Simulation summary

crystal, symmetry, system, functional, remark, result, lab value
Ti4SnGeAs2Te4, I-42m, -, r2SCAN+rVV10, -, DOS within ~0.4 eV of EF 0.500 states/eV per atom, -
orthorhombic Al1 Ta5, Cmmm, -, hybrid DFT (HSE06), doubtful: it includes the strain energy of another functional's geometry, heat of formation -0.11 eV/atom, -
trigonal Li1 Na1 S4 Ta2, P-3m1, biaxially strained by -1.5% in the (0001) plane, PET-OMAD-S (machine-learned potential), -, min. optical phonon freq. at Γ (imag. as negative) 43.74 cm-1, -
hexagonal dicopper antimonide, P6_3/mmc, -, DFT-LDA, -, heat of formation 0.15 eV/atom, Cu2Sb (P4/nmm): formation enthalpy -2.74 kcal/mol (298 K)